DFT results

According to RPBE//r2SCAN+rVV10, fully Si–OH terminated 4H-SiC(0001) (one OH per top Si) after F replaces 3.1 × 10¹⁴ OH per cm² (A = 0.98 nm² per surface cell) (remark: on the hexagonally stacked one of this polytype's two terraces; r2SCAN+rVV10 missed its lab check on level shifts; the starting surface has a lower form) has a ΔE_vac vs. the unmodified surface (referenced to the potential deep in the slab) of 0.48 eV.

At the HSE06//r2SCAN+rVV10 level, hydroxylated anatase TiO2(001), with 4.7 terminal OH per nm², after replacing 3.1 OH per nm² by Cl (1.28 nm² cell) shows a ΔE_vac vs. the unmodified surface (referenced to the potential deep in the slab) of 0.65 eV.

According to r2SCAN+rVV10, GaN(0001), with OH on three in four of the top Ga atoms and H2O on the rest, after replacing 5.7 OH per nm² by Br (1.05 nm² cell) (remark: a rebuilt layer, which a real surface needn't reach; the polar slab has an unscreened field; the starting surface has a lower form) has a ΔE_vac vs. the unmodified surface (referenced to the potential deep in the slab) of 0.76 eV.

At the HSE06//r2SCAN+rVV10 level, initially bare Si0.5Ge0.5(100), with buckled dimers (p(2×2)), after adsorbing 13.1 F per nm² (A = 1.23 nm² per surface cell) (remark: a rebuilt layer, which a real surface needn't reach; one random arrangement of the alloy; r2SCAN+rVV10 missed its lab check on level shifts) shows a ΔE_vac vs. the unmodified surface (referenced to the potential deep in the slab) of 1.38 eV.

According to RPBE//r2SCAN+rVV10, initially bare bixbyite In2O3(111), after adsorbing 1.7 HF per nm² (1.78 nm² cell) has a ΔE_vac vs. the unmodified surface (referenced to the potential deep in the slab) of -0.29 eV.

According to r2SCAN+rVV10, a rearranged, initially bare monoclinic HfO₂(001) surface at an adsorbed HBr coverage of 2.8 nm⁻² (A = 1.05 nm² per surface cell) has a ΔE_vac vs. the unmodified surface (referenced to the potential deep in the slab) of 0.22 eV.

At the HSE06//r2SCAN+rVV10 level, β-Si₃N₄(10-10) after 6.0 exchange reactions per nm² on the bare surface, each replacing 2 N with 3 O (A = 1.32 nm² per surface cell) (remark: the slab may be too thin) shows a ΔE_vac vs. the unmodified surface (referenced to the potential deep in the slab) of -0.59 eV.

At the rev-vdW-DF2//r2SCAN+rVV10 level, Cl-substituted bixbyite Y₂O₃(111) (initially bare, 3.1 O nm⁻² replaced, 2 Cl for each) (A = 1.94 nm² per surface cell) (remark: a rebuilt layer, which a real surface needn't reach) shows a ΔE_vac vs. the unmodified surface (referenced to the potential deep in the slab) of 1.38 eV.

According to rev-vdW-DF2//r2SCAN+rVV10, a reconstructed, F-bearing fluorinated monoclinic ZrO₂(-111) surface with 1.5 HF adsorbed per nm² (A = 1.33 nm² per surface cell) has a ΔE_vac vs. the unmodified surface (referenced to the potential deep in the slab) of -0.05 eV.

At the RPBE//r2SCAN+rVV10 level, AlN(10-10), with one F on each top Al and one H on each top N, after adsorbing 6.5 HF per nm² (A = 0.93 nm² per surface cell) (remark: a rebuilt layer, which a real surface needn't reach) shows a ΔE_vac vs. the unmodified surface (referenced to the potential deep in the slab) of -0.72 eV.

According to HSE06//r2SCAN+rVV10, Si(110), with one H on each top Si atom, after adsorbing 2.4 HCl per nm² (1.25 nm² cell) (remark: a rebuilt layer, which a real surface needn't reach; r2SCAN+rVV10 missed its lab check on level shifts) has a ΔE_vac vs. the unmodified surface (referenced to the potential deep in the slab) of 0.35 eV.

At the HSE06//r2SCAN+rVV10 level, the initially clean (0001) facet of α-phase Al₂O₃ with HCl adsorbed to a surface density of 10.2 × 10¹⁴ molecules/cm² (A = 1.37 nm² per surface cell) (remark: a rebuilt layer, which a real surface needn't reach) shows a ΔE_vac vs. the unmodified surface (referenced to the potential deep in the slab) of 2.12 eV.

At the rev-vdW-DF2//r2SCAN+rVV10 level, InP(110) (initially clean) + 2.0 HBr(ads) per nm² (A = 1.47 nm² per surface cell) (remark: r2SCAN+rVV10 missed its lab check on level shifts) shows a ΔE_vac vs. the unmodified surface (referenced to the potential deep in the slab) of 0.70 eV.

According to rev-vdW-DF2//r2SCAN+rVV10, wurtzite-phase ZnO(0001), hydroxylated at 5.6 bridging OH per nm², with a subsequently adsorbed load of 0.9 HF per nm² (A = 1.08 nm² per surface cell) (remark: a rebuilt layer, which a real surface needn't reach; the polar slab has an unscreened field) has a ΔE_vac vs. the unmodified surface (referenced to the potential deep in the slab) of 0.93 eV.

According to rev-vdW-DF2//r2SCAN+rVV10, hydroxylated α-quartz SiO₂(0001) with 9.7 geminal silanols per nm², after adsorption of 5.6 HCl per nm² (A = 1.44 nm² per surface cell) has a ΔE_vac vs. the unmodified surface (referenced to the potential deep in the slab) of 0.44 eV.

At the RPBE//r2SCAN+rVV10 level, originally adsorbate-free amorphous InGaZnO₄ following an uptake of 3.4 HBr per nm² (A = 1.16 nm² per surface cell) (remark: a rebuilt layer, which a real surface needn't reach; one patch of a glass that a learned potential made) shows a ΔE_vac vs. the unmodified surface (referenced to the potential deep in the slab) of -0.30 eV.

According to RPBE//r2SCAN+rVV10, O-substituted monolayer MoS₂ with 5.7 S atoms per nm² replaced (A = 1.40 nm² per surface cell) has a ΔE_vac vs. the unmodified surface (referenced to the potential deep in the slab) of 0.61 eV.

According to HSE06//r2SCAN+rVV10, the hydroxylated (010) face of beta-Ga₂O₃, originally bearing 5.8 terminal and 5.8 bridging OH per square nanometer, of which 2.9 per square nanometer are replaced by bromine (A = 1.37 nm² per surface cell) has a ΔE_vac vs. the unmodified surface (referenced to the potential deep in the slab) of 0.92 eV.

According to r2SCAN+rVV10, initially bare MgO(100), after replacing 2.8 O per nm² by 2 Br each (A = 1.41 nm² per surface cell) (remark: a rebuilt layer, which a real surface needn't reach) has a ΔE_vac vs. the unmodified surface (referenced to the potential deep in the slab) of 2.33 eV.

According to rev-vdW-DF2//r2SCAN+rVV10, the reconstructed hydroxylated (0001) surface of hexagonal La₂O₃, carrying OH groups, following adsorption of 1.7 HCl per nm² (A = 1.20 nm² per surface cell) (remark: a rebuilt layer, which a real surface needn't reach) has a ΔE_vac vs. the unmodified surface (referenced to the potential deep in the slab) of 1.03 eV.

According to HSE06//r2SCAN+rVV10, N-adsorbed Ge(100) (θ = 9.4 N/nm², clean starting surface: p(2×2), buckled dimers) (A = 1.28 nm² per surface cell) (remark: a rebuilt layer, which a real surface needn't reach; r2SCAN+rVV10 missed its lab check on level shifts) has a ΔE_vac vs. the unmodified surface (referenced to the potential deep in the slab) of -0.28 eV.